Computed values

formula; space group; case; theory; remark; result
gallium(III) nitride; -; vacancy on the N sublattice, charge 0, spin 1/2, about Cs symmetry, nucleus: N with 4 Ga at 1.94 to 1.95 Å, 1.95 Å from the atom with the most spin; DD-PBE0 on HSE06 geometries; -; "isotropic hyperfine parameter A_iso of ¹⁴N 30.6 MHz; ¹⁴N anisotropic hyperfine constant b (A∥ = a + 2b) 2.92 MHz; C_Q(¹⁴N) 0.17 MHz; Voronoi spin population of the atom 0.067 electrons"
cubic boron nitride; -; nitrogen–boron divacancy, charge +2, spin 1, about C3v symmetry, nucleus: N with 4 B at 1.56 to 1.58 Å, 2.47 Å from the atom with the most spin, mean of 3 alike; PBEsol on HSE06 geometries; -; "isotropic hyperfine parameter A_iso of ¹⁴N 2.46 MHz; ¹⁴N anisotropic hyperfine constant b (A∥ = a + 2b) 1.16 MHz; C_Q(¹⁴N) 0.20 MHz; Voronoi spin population of the atom 0.037 electrons"
4H-SiC; P63mc; As on Si's site next to N on C's site, 4H polytype, charge +1, spin 1/2, on the hexagonal site of C and the quasi-cubic site of Si, about Cs symmetry, nucleus: N with 3 Si at 1.80 to 1.81 Å, part of the defect, 2.39 Å from the atom with the most spin; HSE06; -; "isotropic hyperfine parameter A_iso of ¹⁴N 72.9 MHz; ¹⁴N anisotropic hyperfine constant b (A∥ = a + 2b) 12.3 MHz; C_Q(¹⁴N) -0.92 MHz; quadrupole asymmetry parameter 0.22; Voronoi spin population of the atom 0.245 electrons; s-projected spin magnetization within the atom's PAW sphere 0.026 electrons"
disilicon dinitride oxide; Cmc21; silicon–oxygen divacancy, charge -3, spin 1/2, about C1 symmetry, nucleus: N with 2 Si at 1.61 to 1.62 Å, 3.77 Å from the atom with the most spin; r2SCAN on HSE06 geometries; in a test radical the isotropic part was over 25% off the all-electron value; "isotropic hyperfine parameter A_iso of ¹⁴N 4.81 MHz; ¹⁴N anisotropic hyperfine constant b (A∥ = a + 2b) 0.54 MHz"
aluminum nitride; -; substitutional O impurity at the N site, charge 0, spin 1/2, about Cs symmetry, nucleus: N with 4 Al at 1.87 to 1.89 Å, 1.89 Å from the atom with the most spin, mean of 4 alike; HSE06; this charge is never the stable one; "isotropic hyperfine parameter A_iso of ¹⁴N 32.0 MHz; ¹⁴N anisotropic hyperfine constant b (A∥ = a + 2b) 1.79 MHz; C_Q(¹⁴N) -0.19 MHz; quadrupole asymmetry parameter 0.87; Voronoi spin population of the atom 0.053 electrons; s-projected spin magnetization within the atom's PAW sphere 0.010 electrons"
α-Al2O3; R-3c; N on O's site, charge +2, spin 1/2, about C1 symmetry, nucleus: N with 1 O at 1.44 Å and 3 Al at 1.96 to 2.11 Å, part of the defect and with the most spin; DD-PBE0 on HSE06 geometries; -; "isotropic hyperfine parameter A_iso of ¹⁴N 33.8 MHz; ¹⁴N anisotropic hyperfine constant b (A∥ = a + 2b) 40.4 MHz; C_Q(¹⁴N) -7.82 MHz; Voronoi spin population of the atom 0.751 electrons"
β-silicon nitride; P63/m; substitutional Mn impurity at the Si site, charge -1, spin 2, about Cs symmetry, nucleus: N with 2 Si at 1.69 Å and 1 Mn at 1.89 Å, 1.89 Å from the atom with the most spin; HSE06; -; "isotropic hyperfine parameter A_iso of ¹⁴N -0.73 MHz; ¹⁴N anisotropic hyperfine constant b (A∥ = a + 2b) 0.97 MHz; C_Q(¹⁴N) -1.80 MHz; quadrupole asymmetry parameter 0.26; Voronoi spin population of the atom 0.050 electrons; s-projected spin magnetization within the atom's PAW sphere -0.001 electrons"
alpha-quartz silicon dioxide; P3221; substitutional N impurity at the O site complexed with a substitutional Mg impurity at the Si site, charge +1, spin 1, about C1 symmetry, nucleus: N with 1 O at 1.25 Å and 1 Si at 1.93 Å, part of the defect and with the most spin; PBEsol on HSE06 geometries; -; "isotropic hyperfine parameter A_iso of ¹⁴N 35.6 MHz; ¹⁴N anisotropic hyperfine constant b (A∥ = a + 2b) -17.6 MHz; C_Q(¹⁴N) 3.07 MHz; Voronoi spin population of the atom 1.281 electrons"